MACE-MPA-0 (machine-learned potential) gives CaIn2 (P6_3/mmc, #194) ((0001)-plane biaxial strain: -1.2%) a volume of 27 Å³/atom.
PBE gives Ir3Si (Pm-3m, #221) (cell parameters taken from Ni3Si) a lowest zone-center optical phonon frequency (negative if imaginary) of 167.4 1/cm.
PBE gives LiBPbO4 (I-4, #82) an electron effective mass m* of 0.62 m₀.
r2SCAN gives CdZn3Se2Te2 (Pm, #6) ((001)-plane biaxial strain: +2.4%) a d_max from Te to its first coordination shell of 2.813 Å and an out-of-plane strain ε_⊥ for the (001) orientation of -1.624 %.
SCAN predicts that TiYSc2O6 (R32, #155) has a maximum local spin moment of 0.833 Bohr magnetons.
PBEsol gives SnGe (P3m1, #156) ((0001)-plane biaxial strain: -1%) a volume of 28 Å³/atom.
r2SCAN predicts that YBiGaN3 (P3m1) has a calculated min. direct gap of 0.774 eV.
rev-vdW-DF2 predicts that 2H-molybdenum ditelluride (P6_3/mmc, #194) ((0001)-plane biaxial strain: -2%) has a strain energy of 10.20 meV/atom and an average in-plane stress (tensile positive) of -3.248 GPa.